Simulation summary

Calculations on a free pair of neutral gallium and rubidium atoms (most stable electronic state found, E = 0 for the dissociated atoms) with scalar-relativistic PBE0 (remark: not checked against measurements) yield a pair potential V(r) at r = 2 Å of 3.681 eV, a pair potential V(r) at r = 2.2 Å of 1.756 eV, a pair potential V(r) at r = 2.4 Å of 0.706 eV, a pair potential V(r) at r = 2.6 Å of 0.159 eV and a pair potential V(r) at r = 2.8 Å of -0.117 eV. Calculations on a free pair of neutral tin and lutetium atoms (most stable electronic state found, E = 0 for the dissociated atoms) with scalar-relativistic r²SCAN (remark: not checked against measurements) yield a pair potential V(r) at r = 0.4 Å of 7907.1 eV, a pair potential V(r) at r = 0.45 Å of 5439.6 eV, a pair potential V(r) at r = 0.5 Å of 3840.2 eV, a pair potential V(r) at r = 0.6 Å of 2070.3 eV, a pair potential V(r) at r = 0.7 Å of 1182.4 eV and a pair potential V(r) at r = 0.8 Å of 693.1 eV. Calculations on a free pair of neutral argon and scandium atoms (most stable electronic state found, E = 0 for the dissociated atoms) with scalar-relativistic PBE0 (remark: not checked against measurements) yield a pair potential V(r) at r = 1.1 Å of 61.80 eV, a pair potential V(r) at r = 1.2 Å of 43.20 eV, a pair potential V(r) at r = 1.3 Å of 30.35 eV, a pair potential V(r) at r = 1.4 Å of 21.36 eV, a pair potential V(r) at r = 1.5 Å of 14.96 eV and a pair potential V(r) at r = 1.6 Å of 10.41 eV. Calculations on a free pair of neutral boron and argon atoms (most stable electronic state found, E = 0 for the dissociated atoms) with scalar-relativistic ωB97M-V (remark: not checked against measurements) yield a pair potential V(r) at r = 0.07 Å of 11575.1 eV, a pair potential V(r) at r = 0.1 Å of 6864.9 eV, a pair potential V(r) at r = 0.125 Å of 4838.8 eV, a pair potential V(r) at r = 0.15 Å of 3594.4 eV, a pair potential V(r) at r = 0.2 Å of 2190.8 eV and a pair potential V(r) at r = 0.25 Å of 1429.5 eV. With scalar-relativistic ωB97M-V, we obtain for a free pair of neutral zirconium and iodine atoms (most stable electronic state found, E = 0 for the dissociated atoms) (remark: not checked against measurements) a pair potential V(r) at r = 1.4 Å of 59.00 eV, a pair potential V(r) at r = 1.5 Å of 40.31 eV, a pair potential V(r) at r = 1.6 Å of 26.88 eV, a pair potential V(r) at r = 1.8 Å of 10.49 eV, a pair potential V(r) at r = 2 Å of 2.526 eV and a pair potential V(r) at r = 2.2 Å of -1.219 eV. With scalar-relativistic Hartree-Fock, we obtain for an isolated pair of neutral N and Cd atoms (lowest electronic state found, relative to the separate atoms) (remark: not checked against measurements) a pair potential V(r) at r = 1 Å of 54.62 eV, a pair potential V(r) at r = 1.1 Å of 36.21 eV, a pair potential V(r) at r = 1.2 Å of 24.47 eV, a pair potential V(r) at r = 1.3 Å of 16.73 eV, a pair potential V(r) at r = 1.4 Å of 11.40 eV and a pair potential V(r) at r = 1.5 Å of 7.782 eV. With scalar-relativistic ωB97M-V, we obtain for an isolated pair of neutral B and Xe atoms (lowest electronic state found, relative to the separate atoms) (remark: not checked against measurements) a pair potential V(r) at r = 0.45 Å of 814.0 eV, a pair potential V(r) at r = 0.5 Å of 616.7 eV, a pair potential V(r) at r = 0.6 Å of 363.2 eV, a pair potential V(r) at r = 0.7 Å of 224.5 eV, a pair potential V(r) at r = 0.8 Å of 146.1 eV and a pair potential V(r) at r = 0.9 Å of 98.88 eV. With scalar-relativistic PBE0, we obtain for a free pair of neutral phosphorus and krypton atoms (most stable electronic state found, E = 0 for the dissociated atoms) (remark: not checked against measurements) a pair potential V(r) at r = 0.2 Å of 10123.7 eV, a pair potential V(r) at r = 0.25 Å of 6249.6 eV, a pair potential V(r) at r = 0.3 Å of 4060.9 eV, a pair potential V(r) at r = 0.35 Å of 2778.8 eV, a pair potential V(r) at r = 0.4 Å of 1992.1 eV and a pair potential V(r) at r = 0.45 Å of 1478.0 eV. Calculations on an isolated pair of neutral Ar and Br atoms (lowest electronic state found, relative to the separate atoms) with scalar-relativistic CCSD(T) (remark: not checked against measurements) yield a pair potential V(r) at r = 0.4 Å of 2288.5 eV, a pair potential V(r) at r = 0.45 Å of 1678.3 eV, a pair potential V(r) at r = 0.5 Å of 1217.5 eV, a pair potential V(r) at r = 0.6 Å of 683.5 eV, a pair potential V(r) at r = 0.7 Å of 421.8 eV and a pair potential V(r) at r = 0.8 Å of 277.0 eV. Calculations on a free pair of neutral sodium and tin atoms (most stable electronic state found, E = 0 for the dissociated atoms) with scalar-relativistic r²SCAN (remark: not checked against measurements) yield a pair potential V(r) at r = 2 Å of 1.398 eV, a pair potential V(r) at r = 2.2 Å of -0.038 eV and a pair potential V(r) at r = 2.4 Å of -0.820 eV. With scalar-relativistic r²SCAN, we obtain for a free pair of neutral cesium and lead atoms (most stable electronic state found, E = 0 for the dissociated atoms) (remark: not checked against measurements) a pair potential V(r) at r = 0.4 Å of 9432.0 eV, a pair potential V(r) at r = 0.45 Å of 6640.6 eV, a pair potential V(r) at r = 0.5 Å of 4836.0 eV, a pair potential V(r) at r = 0.6 Å of 2704.6 eV, a pair potential V(r) at r = 0.7 Å of 1580.7 eV and a pair potential V(r) at r = 0.8 Å of 974.7 eV. Calculations on a free pair of neutral ruthenium and mercury atoms (most stable electronic state found, E = 0 for the dissociated atoms) with scalar-relativistic r²SCAN (remark: not checked against measurements) yield a pair potential V(r) at r = 0.9 Å of 446.4 eV, a pair potential V(r) at r = 1 Å of 277.4 eV, a pair potential V(r) at r = 1.1 Å of 177.5 eV, a pair potential V(r) at r = 1.2 Å of 116.0 eV, a pair potential V(r) at r = 1.3 Å of 76.40 eV and a pair potential V(r) at r = 1.4 Å of 50.61 eV. Calculations on a free pair of neutral hydrogen and gold atoms (most stable electronic state found, E = 0 for the dissociated atoms) with scalar-relativistic ωB97M-V (remark: not checked against measurements) yield a pair potential V(r) at r = 0.7 Å of 39.19 eV, a pair potential V(r) at r = 0.8 Å of 21.22 eV, a pair potential V(r) at r = 0.9 Å of 10.83 eV, a pair potential V(r) at r = 1 Å of 4.697 eV, a pair potential V(r) at r = 1.1 Å of 1.062 eV and a pair potential V(r) at r = 1.2 Å of -1.054 eV. Calculations on a free pair of neutral manganese and rhenium atoms (most stable electronic state found, E = 0 for the dissociated atoms) with scalar-relativistic CCSD(T) (remark: not checked against measurements; lacks spin-orbit coupling, which matters here; less sure, as one determinant describes the pair poorly) yield a pair potential V(r) at r = 1.6 Å of 4.990 eV, a pair potential V(r) at r = 2 Å of 1.399 eV and a pair potential V(r) at r = 2.2 Å of 0.777 eV. Calculations on an isolated pair of neutral Xe and Bi atoms (lowest electronic state found, relative to the separate atoms) with scalar-relativistic LDA (remark: not checked against measurements) yield a pair potential V(r) at r = 0.9 Å of 619.8 eV, a pair potential V(r) at r = 1 Å of 397.4 eV and a pair potential V(r) at r = 1.1 Å of 260.0 eV. With scalar-relativistic r²SCAN, we obtain for a free pair of neutral calcium and iron atoms (most stable electronic state found, E = 0 for the dissociated atoms) (remark: not checked against measurements) a pair potential V(r) at r = 1.1 Å of 35.85 eV, a pair potential V(r) at r = 1.2 Å of 21.62 eV, a pair potential V(r) at r = 1.3 Å of 12.80 eV, a pair potential V(r) at r = 1.4 Å of 7.323 eV, a pair potential V(r) at r = 1.5 Å of 3.912 eV and a pair potential V(r) at r = 1.6 Å of 2.016 eV. Calculations on a free pair of neutral selenium and antimony atoms (most stable electronic state found, E = 0 for the dissociated atoms) with scalar-relativistic CCSD(T) (remark: not checked against measurements) yield a pair potential V(r) at r = 1.3 Å of 55.75 eV, a pair potential V(r) at r = 1.4 Å of 36.43 eV, a pair potential V(r) at r = 1.5 Å of 23.16 eV, a pair potential V(r) at r = 1.6 Å of 14.00 eV, a pair potential V(r) at r = 1.8 Å of 3.494 eV and a pair potential V(r) at r = 2 Å of -1.053 eV. Calculations on an isolated pair of neutral Cr and Sr atoms (lowest electronic state found, relative to the separate atoms) with scalar-relativistic ωB97M-V (remark: not checked against measurements) yield a pair potential V(r) at r = 2 Å of 3.102 eV, a pair potential V(r) at r = 2.2 Å of 1.738 eV, a pair potential V(r) at r = 2.4 Å of 0.754 eV, a pair potential V(r) at r = 2.6 Å of 0.147 eV and a pair potential V(r) at r = 2.8 Å of -0.198 eV. With scalar-relativistic ωB97M-V, we obtain for a free pair of neutral manganese and hafnium atoms (most stable electronic state found, E = 0 for the dissociated atoms) (remark: not checked against measurements) a pair potential V(r) at r = 0.3 Å of 9916.5 eV, a pair potential V(r) at r = 0.35 Å of 6586.3 eV, a pair potential V(r) at r = 0.4 Å of 4457.9 eV, a pair potential V(r) at r = 0.45 Å of 3088.8 eV, a pair potential V(r) at r = 0.5 Å of 2198.4 eV and a pair potential V(r) at r = 0.6 Å of 1181.7 eV. With scalar-relativistic ωB97M-V, we obtain for a free pair of neutral tellurium and cesium atoms (most stable electronic state found, E = 0 for the dissociated atoms) (remark: not checked against measurements) a pair potential V(r) at r = 0.8 Å of 806.2 eV, a pair potential V(r) at r = 0.9 Å of 519.5 eV, a pair potential V(r) at r = 1 Å of 339.8 eV, a pair potential V(r) at r = 1.1 Å of 228.9 eV, a pair potential V(r) at r = 1.2 Å of 158.2 eV and a pair potential V(r) at r = 1.3 Å of 111.4 eV. Calculations on a free pair of neutral arsenic and iodine atoms (most stable electronic state found, E = 0 for the dissociated atoms) with scalar-relativistic MP2 (remark: not checked against measurements) yield a pair potential V(r) at r = 1.4 Å of 39.85 eV, a pair potential V(r) at r = 1.5 Å of 26.12 eV, a pair potential V(r) at r = 1.6 Å of 16.59 eV, a pair potential V(r) at r = 1.8 Å of 5.532 eV, a pair potential V(r) at r = 2 Å of 0.525 eV and a pair potential V(r) at r = 2.2 Å of -1.520 eV. Calculations on an isolated pair of neutral Br and Nb atoms (lowest electronic state found, relative to the separate atoms) with scalar-relativistic ωB97M-V (remark: not checked against measurements) yield a pair potential V(r) at r = 0.3 Å of 9037.5 eV, a pair potential V(r) at r = 0.35 Å of 6038.9 eV, a pair potential V(r) at r = 0.4 Å of 4202.9 eV, a pair potential V(r) at r = 0.45 Å of 3056.4 eV, a pair potential V(r) at r = 0.5 Å of 2222.5 eV and a pair potential V(r) at r = 0.6 Å of 1184.4 eV. Calculations on a free pair of neutral hafnium and bismuth atoms (most stable electronic state found, E = 0 for the dissociated atoms) with scalar-relativistic ωB97M-V (remark: not checked against measurements) yield a pair potential V(r) at r = 1 Å of 347.9 eV and a pair potential V(r) at r = 1.1 Å of 225.3 eV. With scalar-relativistic ωB97M-V, we obtain for a free pair of neutral sulfur and rhodium atoms (most stable electronic state found, E = 0 for the dissociated atoms) (remark: not checked against measurements) a pair potential V(r) at r = 0.25 Å of 7774.5 eV, a pair potential V(r) at r = 0.3 Å of 5142.6 eV, a pair potential V(r) at r = 0.35 Å of 3579.4 eV, a pair potential V(r) at r = 0.4 Å of 2506.9 eV, a pair potential V(r) at r = 0.45 Å of 1790.1 eV and a pair potential V(r) at r = 0.5 Å of 1312.9 eV. With scalar-relativistic CCSD(T), we obtain for a free pair of neutral silver and tin atoms (most stable electronic state found, E = 0 for the dissociated atoms) (remark: not checked against measurements) a pair potential V(r) at r = 0.9 Å of 415.2 eV, a pair potential V(r) at r = 1 Å of 268.7 eV, a pair potential V(r) at r = 1.1 Å of 176.3 eV, a pair potential V(r) at r = 1.2 Å of 114.0 eV, a pair potential V(r) at r = 1.3 Å of 72.63 eV and a pair potential V(r) at r = 1.4 Å of 46.20 eV. Calculations on a free pair of neutral gallium and rhenium atoms (most stable electronic state found, E = 0 for the dissociated atoms) with scalar-relativistic ωB97M-V (remark: not checked against measurements) yield a pair potential V(r) at r = 0.8 Å of 459.0 eV and a pair potential V(r) at r = 0.9 Å of 277.4 eV. Calculations on a free pair of neutral tin and bismuth atoms (most stable electronic state found, E = 0 for the dissociated atoms) with scalar-relativistic r²SCAN (remark: not checked against measurements; lacks spin-orbit coupling, which matters here) yield a pair potential V(r) at r = 1.2 Å of 150.8 eV, a pair potential V(r) at r = 1.3 Å of 97.87 eV, a pair potential V(r) at r = 1.4 Å of 63.94 eV, a pair potential V(r) at r = 1.5 Å of 41.83 eV, a pair potential V(r) at r = 1.6 Å of 27.19 eV and a pair potential V(r) at r = 1.8 Å of 10.68 eV. Calculations on a free pair of neutral fluorine and niobium atoms (most stable electronic state found, E = 0 for the dissociated atoms) with scalar-relativistic ωB97M-V (remark: not checked against measurements) yield a pair potential V(r) at r = 0.5 Å of 754.3 eV, a pair potential V(r) at r = 0.6 Å of 424.6 eV, a pair potential V(r) at r = 0.7 Å of 236.7 eV, a pair potential V(r) at r = 0.8 Å of 133.6 eV, a pair potential V(r) at r = 0.9 Å of 77.02 eV and a pair potential V(r) at r = 1 Å of 44.77 eV. With scalar-relativistic ωB97M-V, we obtain for a free pair of neutral sodium and nickel atoms (most stable electronic state found, E = 0 for the dissociated atoms) (remark: not checked against measurements) a pair potential V(r) at r = 0.15 Å of 10418.5 eV, a pair potential V(r) at r = 0.2 Å of 5933.4 eV, a pair potential V(r) at r = 0.25 Å of 3756.0 eV, a pair potential V(r) at r = 0.3 Å of 2512.2 eV, a pair potential V(r) at r = 0.35 Å of 1685.4 eV and a pair potential V(r) at r = 0.4 Å of 1160.5 eV. With scalar-relativistic MP2, we obtain for an isolated pair of neutral Ar and Cs atoms (lowest electronic state found, relative to the separate atoms) (remark: not checked against measurements) a pair potential V(r) at r = 0.4 Å of 3165.3 eV, a pair potential V(r) at r = 0.45 Å of 2311.7 eV, a pair potential V(r) at r = 0.5 Å of 1739.3 eV, a pair potential V(r) at r = 0.6 Å of 1011.9 eV, a pair potential V(r) at r = 0.7 Å of 616.7 eV and a pair potential V(r) at r = 0.8 Å of 404.1 eV. Calculations on a free pair of neutral nickel and antimony atoms (most stable electronic state found, E = 0 for the dissociated atoms) with scalar-relativistic CCSD(T) (remark: not checked against measurements) yield a pair potential V(r) at r = 2.2 Å of -1.546 eV. With scalar-relativistic CCSD(T), we obtain for a free pair of neutral silver and iodine atoms (most stable electronic state found, E = 0 for the dissociated atoms) (remark: not checked against measurements; less sure, as one determinant describes the pair poorly) a pair potential V(r) at r = 0.9 Å of 449.2 eV.